Simulation summary

Crystal & Symmetry & System & Functional & Remark & Result \\
\hline
gas-phase dissociative ionization e⁻ + ZnMe(NEt2) → ZnMe + NEt2⁺ (rearranged) + 2 e⁻ & - & - & ωB97M-V//ωB97X-D3(BJ) & not checked against measurements & 0 K thermochemical threshold energy 8.15 eV \\
amorphous In-Ga-Zn-O (In:Ga:Zn = 3:1:1) & - & O atom (neighbours In at 2.03 Å (which has 6 O), In at 2.06 Å (6 O), In at 2.09 Å (6 O)), no defects, quench #2, broadening = 1 eV, energy calibrated to expt. ZnO peak & r²SCAN with half a core hole & not checked against measurements; a learned potential made the glass & absolute height of the 1st of 2 peaks in the oxygen K-edge absorption spectrum 0.78 Mb; absolute height of the 2nd of 2 peaks in the oxygen K-edge absorption spectrum 1.18 Mb \\
corundum (Al2O3) & - & Cd at the Al position (Cd_Al), global-minimum configuration found for each charge state & HSE06 & not checked against measurements & ΔV_rel (q = +1, EF = EV) 10.5 Å3; relaxation volume for q = +1, EF at the CBM 18.8 Å3 \\
Si1 Zr2 & No. 140 & Si on the Zr site (Si_Zr) & PBEsol + dilute-defect thermodynamics & not checked against measurements & Arrhenius formation energy at 300 °C at exact stoichiometry 2.44 eV; E_f^eff (300 °C, 0.2 at.% excess Si) 0.00 eV; E_f^eff (300 °C, 0.2 at.% excess Zr) 5.49 eV \\
amorphous In-Ga oxide (In:Ga = 1:1) & - & In atom (neighbours O at 2.07, 2.19, 2.22 and 2.60 Å; nearest metal Ga at 2.89 Å; 3.34 Å from the defect) with the most spin in its sphere at an O vacancy holding one H (charge 0; as H on metal; the missing O was bonded to 3 In; nearest metals In at 1.9 Å, In at 2.1 Å, Ga at 3.2 Å, In at 3.3 Å and In at 3.5 Å) & HSE06 on r²SCAN geometries & not checked against measurements; a learned potential made the glass; it may ionize in a larger cell; this method's Ga and In couplings were 30 to 70% too small in two measured radicals; the isotropic part lacks core polarization; this form is never the stable one in HSE06 & ¹¹⁵In hyperfine tensor average (Axx + Ayy + Azz)/3 8359 MHz; ¹¹⁵In HFCC (smallest-magnitude principal component) 8287 MHz; intermediate-magnitude principal value of the ¹¹⁵In hyperfine tensor 8289 MHz; principal ¹¹⁵In hyperfine coupling constant of greatest magnitude 8500 MHz \\
gaseous Ir(acac)(cod) & - & name: (acetylacetonato)(1,5-cyclooctadiene)iridium & ωB97M-V//ωB97X-D3(BJ) & - & Ir 5d character of the vertically ionized orbital 82 %; Ir 6s character of the vertically ionized orbital 8 %; root-mean-square radius of the orbital emptied on vertical ionisation 1.3 Å \\
a-InGaZnO4 at a low density of 5.53 g/cm³ & - & O atom (bonded to 1 In, 1 Ga and 1 Zn; 3.18 Å from the defect) at an O vacancy holding two H (charge 0; as two H on metals; the missing O was bonded to 3 In and 1 Ga; nearest metals Ga at 1.9 Å, In at 2.3 Å, In at 2.4 Å, In at 2.8 Å and In at 3.6 Å) & r²SCAN & not checked against measurements; a learned potential made the glass; includes a lasting rearrangement of the glass; with the core hole its sign may differ & O 1s BE shift (initial state only) vs. mean O BE of the defect-free film -0.34 eV; initial-state O 1s core-level binding energy shift relative to the same atom in the defect-free structure -0.14 eV \\
monoclinic ZrO2 & - & Ti interstitial (Ti_i), atoms exchanged with reservoirs of the pure elements & r²SCAN with HSE06 band edges & a lower state may be missing; not checked against measurements & defect formation energy at mid-gap -0.95 eV; equilibrium charge state for a mid-gap Fermi level 3 e \\
B20 CoSi(001) / 4 atomic planes of rock-salt TiN(001) / B20 CoSi(001) junction & - & stack listed bottom to top, 1:2:1 surface unit cells, maximum strain 2.4%, twist between close-packed rows of successive crystals 23° then 23° & r²SCAN & an idealized interface & interlayer spacing at the bottom CoSi/TiN interface 2.37 Å; shortest Si-N distance across the bottom TiN/CoSi interface 1.94 Å; shortest Si-Ti distance across the bottom TiN/CoSi interface 2.58 Å; shortest Co-N distance across the bottom TiN/CoSi interface 1.98 Å; shortest Co-Ti distance across the bottom TiN/CoSi interface 2.53 Å \\
Rh(PF3)⁺ + CO + 2e⁻ channel in electron ionization of gas-phase Rh(CO)(PF3) & - & - & CCSD(T)//ωB97X-D3(BJ) & not checked against measurements; a large triples correction & 0 K thermochemical threshold energy 9.32 eV \\
F occupying the oxygen site in amorphous 2:3:1 In-Ga-Zn oxide & - & O site with nearest neighbors before doping at 1.88 and 2.02 Å (Ga), 2.12 Å (Zn) and 2.22 Å (In), EC − EF = 0, energies referred to ½F2 and ½O2 & HSE06 (relaxed in HSE06) & a learned potential made the glass; not checked against measurements; one site in one model & E_form, charge state +1 -0.40 eV; E_form, charge state -1 1.10 eV \\
V_O+2H complex in a-InZnO (In:Zn = 1:3) & - & site-averaged & HSE06 & a learned potential made the glass; not checked against measurements & vacancy-filling energy per H relative to H2 gas, with charge 0 empty and 0 filled and the Fermi energy at the conduction-band minimum (negative if favorable) 0.20 eV; vacancy-filling energy per H relative to H2 gas, with charge +2 empty and 0 filled and the Fermi energy at the conduction-band minimum (negative if favorable) 0.49 eV \\